First-principles data

A surface Si atom (bonded to H and 2 Si, and to P of the adsorbate; level with the adsorbate-free surface's top heavy atom) beside reacted PCl3 (split into Cl2P (on Si) and Cl (on Si)) on silicon (100) surface in the 2×1 reconstruction with one hydrogen atom bonded to each dimer atom (coverage 0.85 × 10¹⁴ cm⁻²) was studied in PBEsol ΔSCF on r²SCAN+rVV10 geometries (remark: its lab check passed, but had no case like this; other products may be lower), where its Si 2p3/2 XPS binding energy referred to the vacuum level of the surface before adsorption and calibrated to a single measured peak equals 104.31 eV and its ΔBE(Si 2p3/2) vs. the substrate peak equals 0.32 eV. Within PBEsol ΔSCF on r²SCAN+rVV10 geometries, a surface Si atom (bonded to 4 Ni and Si, and to F of the adsorbate; level with the adsorbate-free surface's top heavy atom) beside intact adsorbed WF6 on pristine (010) facet of Pnma NiSi (smallest lattice constant b) (coverage 0.89 × 10¹⁴ cm⁻²) (remark: its lab check passed, but had no case like this; the thin slab distorts; the surface is metastable, as it has a lower form; partly dissociated, with a bond stretched by over 18%; at best metastable, as a reacted form is lower) is found to have a Si 2p3/2 core-level binding energy relative to E_F (calibrated against one experimental peak) of 100.31 eV and a ΔBE(Si 2p3/2) vs. the substrate peak of 0.55 eV.